First-principles data

- the reaction Si3H8* + Cl* → SiH3SiH2SiH2* + HCl* on Si-terminated NiSi2(111): harmonic transition-state theory on r2SCAN+rVV10//rev-vdW-DF2 (remark: the same calculation in rev-vdW-DF2 missed its lab check on barriers) log10(k_f/s⁻¹) at 200 °C, per site at unit coverages -3.1, log10(k_f/s⁻¹) at 300 °C, per site at unit coverages -0.4, log10(k_f/s⁻¹) at 400 °C, per site at unit coverages 1.6, log10 of the reverse reaction rate per site in s⁻¹ at unit coverages and 300 °C 4.7
- CH2CH(O)CHC* + O* -> CHCH(O)CHC* + OH* on Ir (111): harmonic transition-state theory on optB88-vdW//rev-vdW-DF2 (remark: the same calculation in rev-vdW-DF2 missed its lab check on barriers; a much lower path may exist) log10(k_f/s⁻¹) at 200 °C, per site at unit coverages -1.7, log10(k_f/s⁻¹) at 300 °C, per site at unit coverages 0.9, log10(k_f/s⁻¹) at 400 °C, per site at unit coverages 2.7, log10 of the reverse reaction rate per site in s⁻¹ at unit coverages and 300 °C 6.5
- AlHI* → AlI* + H* on Mo(110): harmonic transition-state theory on optB88-vdW//rev-vdW-DF2 (remark: the same calculation in rev-vdW-DF2 missed its lab check on barriers; an adsorbate has partly split) log₁₀ of the forward rate constant k_f (s⁻¹) at 200 °C 12.7, log₁₀ of the forward rate constant k_f (s⁻¹) at 300 °C 12.8, log₁₀ of the forward rate constant k_f (s⁻¹) at 400 °C 12.8
- Langmuir–Hinshelwood step cyclo[C(CHCH)CHCHCHCH](a) + O(a) → cyclo[C(CHC)CHCHCHCH](a) + OH(a) over Ru(10-11): harmonic transition-state theory on RPBE//rev-vdW-DF2 log10(k_f/s⁻¹) at 200 °C, per site at unit coverages -1.2, log10(k_f/s⁻¹) at 300 °C, per site at unit coverages 1.3, log10(k_f/s⁻¹) at 400 °C, per site at unit coverages 3.1, log10 of the reverse reaction rate per site in s⁻¹ at unit coverages and 300 °C 3.0
- the reaction CHCHCHCHCHCHCCH* → CHCHCHCHCHCHCC* + H* on Cu(111): harmonic transition-state theory on optB88-vdW//rev-vdW-DF2 (remark: the same calculation in rev-vdW-DF2 missed its lab check on barriers) log₁₀ of the forward rate constant k_f (s⁻¹) at 200 °C 0.4, log₁₀ of the forward rate constant k_f (s⁻¹) at 300 °C 2.8, log₁₀ of the forward rate constant k_f (s⁻¹) at 400 °C 4.4, log10 of the reverse reaction rate per site in s⁻¹ at unit coverages and 300 °C 4.4
- the reaction Rh(acac)(cod)* → Rh(cyclo[CCH2CH2CHCHCH2CH2CH])(acac)* + H* on Rh(211), acac: acetylacetonate, cod: 1,5-cyclooctadiene: harmonic transition-state theory on rev-vdW-DF2 (remark: this method missed its lab check on barriers) log₁₀ of the forward rate constant k_f (s⁻¹) at 200 °C 12.5, log₁₀ of the forward rate constant k_f (s⁻¹) at 300 °C 12.7, log₁₀ of the forward rate constant k_f (s⁻¹) at 400 °C 12.8, log10 of the reverse reaction rate per site in s⁻¹ at unit coverages and 300 °C 1.3, common logarithm of the reaction probability per molecule striking the surface from the gas at 300 °C 0.0
- the reaction SiF3CH3* → SiF2CH3* + F* on Ni-terminated δ-Ni2Si(100) (axes b < a < c): harmonic transition-state theory on r2SCAN+rVV10//rev-vdW-DF2 (remark: the same calculation in rev-vdW-DF2 missed its lab check on barriers; the saddle is mainly another motion than the bond's breaking) log₁₀ of the forward rate constant k_f (s⁻¹) at 200 °C 0.1, log₁₀ of the forward rate constant k_f (s⁻¹) at 300 °C 2.2, log₁₀ of the forward rate constant k_f (s⁻¹) at 400 °C 3.7, log10 of the reverse reaction rate per site in s⁻¹ at unit coverages and 300 °C 3.5, common logarithm of the reaction probability per molecule striking the surface from the gas at 300 °C -8.6
- the reaction SiCl2CH2CHCH2* → CH2CHCH2* + SiCl2* on Si-terminated IrSi(011) (axes b < a < c): harmonic transition-state theory on rev-vdW-DF2 (remark: this method missed its lab check on barriers) log₁₀ of the forward rate constant k_f (s⁻¹) at 200 °C 5.5, log₁₀ of the forward rate constant k_f (s⁻¹) at 300 °C 7.0, log₁₀ of the forward rate constant k_f (s⁻¹) at 400 °C 8.0, log10 of the reverse reaction rate per site in s⁻¹ at unit coverages and 300 °C 3.9
- reaction CH2NC* → CH2* + CN* on Si-terminated MnP-type RhSi(011) (axes b < a < c): harmonic transition-state theory on optB88-vdW//rev-vdW-DF2 (remark: the same calculation in rev-vdW-DF2 missed its lab check on barriers) log₁₀ of the forward rate constant k_f (s⁻¹) at 200 °C 1.1, log₁₀ of the forward rate constant k_f (s⁻¹) at 300 °C 3.4, log₁₀ of the forward rate constant k_f (s⁻¹) at 400 °C 5.1, log10 of the reverse reaction rate per site in s⁻¹ at unit coverages and 300 °C 2.3
- *CH3CH2CH2 → *CH3CH2CH + *H on Al3Ti(110) (Al-terminated): harmonic transition-state theory on rev-vdW-DF2 (remark: this method missed its lab check on barriers) log₁₀ of the forward rate constant k_f (s⁻¹) at 200 °C 3.7, log₁₀ of the forward rate constant k_f (s⁻¹) at 300 °C 5.2, log₁₀ of the forward rate constant k_f (s⁻¹) at 400 °C 6.4, log10 of the reverse reaction rate per site in s⁻¹ at unit coverages and 300 °C 6.4
- Al(CH3)3I* dissociation to Al(CH3)3* + I* on the Al3Sc(111) surface exposing both Al and Sc: harmonic transition-state theory on RPBE//rev-vdW-DF2 (remark: an adsorbate has partly split) log₁₀ of the forward rate constant k_f (s⁻¹) at 200 °C 10.1, log₁₀ of the forward rate constant k_f (s⁻¹) at 300 °C 10.4, log₁₀ of the forward rate constant k_f (s⁻¹) at 400 °C 10.7
- *AlH(CH3)2F → *Al(CH3)2F + *H on RuAl(100) (Al-terminated): harmonic transition-state theory on r2SCAN+rVV10//rev-vdW-DF2 (remark: the same calculation in rev-vdW-DF2 missed its lab check on barriers; only an estimate, as no saddle converged) log₁₀ of the forward rate constant k_f (s⁻¹) at 200 °C 4.4, log₁₀ of the forward rate constant k_f (s⁻¹) at 300 °C 5.9, log₁₀ of the forward rate constant k_f (s⁻¹) at 400 °C 7.0, log10 of the reverse reaction rate per site in s⁻¹ at unit coverages and 300 °C 9.7
- breakup of surface-bound SiH3F into surface-bound SiH2F and H fragments on (021)-oriented, Si-terminated C49 TiSi2 (crystal axes chosen so that a < c < b): harmonic transition-state theory on rev-vdW-DF2 (remark: this method missed its lab check on barriers) log₁₀ of the forward rate constant k_f (s⁻¹) at 200 °C 11.4, log₁₀ of the forward rate constant k_f (s⁻¹) at 300 °C 11.6, log₁₀ of the forward rate constant k_f (s⁻¹) at 400 °C 11.7, log10 of the reverse reaction rate per site in s⁻¹ at unit coverages and 300 °C 3.9, common logarithm of the reaction probability per molecule striking the surface from the gas at 300 °C -1.2
- reaction AlCpCl* → AlCl* + (Cp)* on Al/Co-terminated CoAl(110): harmonic transition-state theory on optB88-vdW//rev-vdW-DF2 (remark: the same calculation in rev-vdW-DF2 missed its lab check on barriers) log₁₀ of the forward rate constant k_f (s⁻¹) at 200 °C 9.4, log₁₀ of the forward rate constant k_f (s⁻¹) at 300 °C 10.1, log₁₀ of the forward rate constant k_f (s⁻¹) at 400 °C 10.6, log10 of the reverse reaction rate per site in s⁻¹ at unit coverages and 300 °C 10.9
- *SiCl2I2 → *SiCl2I + *I on Mo3Si(110) (Si-terminated): harmonic transition-state theory on optB88-vdW//rev-vdW-DF2 (remark: the same calculation in rev-vdW-DF2 missed its lab check on barriers; the barrier may be too low, as DFT didn't follow the whole path; the saddle is mainly another motion than the bond's breaking) log₁₀ of the forward rate constant k_f (s⁻¹) at 200 °C 9.5, log₁₀ of the forward rate constant k_f (s⁻¹) at 300 °C 10.0, log₁₀ of the forward rate constant k_f (s⁻¹) at 400 °C 10.4, log10 of the reverse reaction rate per site in s⁻¹ at unit coverages and 300 °C 5.8, common logarithm of the reaction probability per molecule striking the surface from the gas at 300 °C 0.0
- surface reaction cyclo[CH(SiH3)CHCHCHCH](ads) → cyclo[CH(SiH2)CHCHCHCH](ads) + H(ads) on NiSi(111) with mixed Ni/Si termination: harmonic transition-state theory on rev-vdW-DF2 (remark: this method missed its lab check on barriers; no saddle, as the path falls straight to the products) log₁₀ of the forward rate constant k_f (s⁻¹) at 200 °C 9.4, log₁₀ of the forward rate constant k_f (s⁻¹) at 300 °C 10.0, log₁₀ of the forward rate constant k_f (s⁻¹) at 400 °C 10.4, log10 of the reverse reaction rate per site in s⁻¹ at unit coverages and 300 °C 2.5, common logarithm of the reaction probability per molecule striking the surface from the gas at 300 °C 0.0
- the reaction Ti(CH3NCH2)(N(CH3)2)* → Ti(N(CH3)2)* + CH3NCH2* on Si-terminated TiSi(210) (axes b < c < a): harmonic transition-state theory on r2SCAN+rVV10//rev-vdW-DF2 (remark: the same calculation in rev-vdW-DF2 missed its lab check on barriers; the saddle has no imaginary mode on a rigid slab) log₁₀ of the forward rate constant k_f (s⁻¹) at 200 °C -2.2, log₁₀ of the forward rate constant k_f (s⁻¹) at 300 °C 0.4, log₁₀ of the forward rate constant k_f (s⁻¹) at 400 °C 2.3, log10 of the reverse reaction rate per site in s⁻¹ at unit coverages and 300 °C 9.7
- the reaction CHCCHCC* → CCCHCC* + H* on Al/Ni-terminated NiAl(110): harmonic transition-state theory on RPBE//rev-vdW-DF2 log₁₀ of the forward rate constant k_f (s⁻¹) at 200 °C 2.7, log₁₀ of the forward rate constant k_f (s⁻¹) at 300 °C 4.5, log₁₀ of the forward rate constant k_f (s⁻¹) at 400 °C 5.9, log10 of the reverse reaction rate per site in s⁻¹ at unit coverages and 300 °C 6.6
- the reaction CHCHCH* → C2H2* + CH* on Al-terminated θ-CuAl2(001): harmonic transition-state theory on rev-vdW-DF2 (remark: this method missed its lab check on barriers; a much lower path may exist) log₁₀ of the forward rate constant k_f (s⁻¹) at 200 °C -3.3, log₁₀ of the forward rate constant k_f (s⁻¹) at 300 °C -0.5, log₁₀ of the forward rate constant k_f (s⁻¹) at 400 °C 1.5, log10 of the reverse reaction rate per site in s⁻¹ at unit coverages and 300 °C -0.4
- the reaction SiH2CH2CHCH2* → CH2CHCH2* + SiH2* on Co/Si-terminated CoSi(100): harmonic transition-state theory on rev-vdW-DF2 (remark: this method missed its lab check on barriers) log₁₀ of the forward rate constant k_f (s⁻¹) at 200 °C 2.4, log₁₀ of the forward rate constant k_f (s⁻¹) at 300 °C 4.2, log₁₀ of the forward rate constant k_f (s⁻¹) at 400 °C 5.5, log10 of the reverse reaction rate per site in s⁻¹ at unit coverages and 300 °C 6.8
- CNH2* dissociation to CNH* + H* on the TiN(100) surface exposing both N and Ti: harmonic transition-state theory on rev-vdW-DF2 (remark: this method missed its lab check on barriers) log₁₀ of the forward rate constant k_f (s⁻¹) at 200 °C 5.4, log₁₀ of the forward rate constant k_f (s⁻¹) at 300 °C 6.7, log₁₀ of the forward rate constant k_f (s⁻¹) at 400 °C 7.7, log10 of the reverse reaction rate per site in s⁻¹ at unit coverages and 300 °C 7.5
- loss of one H atom from adsorbed Si3H8 to the surface, forming SiH3SiH2SiH2* and H*, on Si-terminated MoSi2(112) in the tetragonal phase: harmonic transition-state theory on RPBE//rev-vdW-DF2 (remark: the reactant is unbound in this method, so this means little) log₁₀ of the forward rate constant k_f (s⁻¹) at 200 °C 7.5, log₁₀ of the forward rate constant k_f (s⁻¹) at 300 °C 8.2, log₁₀ of the forward rate constant k_f (s⁻¹) at 400 °C 8.7
- the reaction CH3CHCH2* → CH3CHCH* + H* on Al/Rh-terminated RhAl(110): harmonic transition-state theory on r2SCAN+rVV10//rev-vdW-DF2 (remark: the same calculation in rev-vdW-DF2 missed its lab check on barriers) log₁₀ of the forward rate constant k_f (s⁻¹) at 200 °C 7.9, log₁₀ of the forward rate constant k_f (s⁻¹) at 300 °C 8.8, log₁₀ of the forward rate constant k_f (s⁻¹) at 400 °C 9.4, log10 of the reverse reaction rate per site in s⁻¹ at unit coverages and 300 °C 8.6, common logarithm of the reaction probability per molecule striking the surface from the gas at 300 °C 0.0
- fluorine transfer from adsorbed TaF2 to the N-terminated ε-TaN(10-11) surface to form adsorbed TaF: harmonic transition-state theory on optB88-vdW//rev-vdW-DF2 (remark: the same calculation in rev-vdW-DF2 missed its lab check on barriers) log₁₀ of the forward rate constant k_f (s⁻¹) at 200 °C 6.3, log₁₀ of the forward rate constant k_f (s⁻¹) at 300 °C 7.5, log₁₀ of the forward rate constant k_f (s⁻¹) at 400 °C 8.4, log10 of the reverse reaction rate per site in s⁻¹ at unit coverages and 300 °C 5.4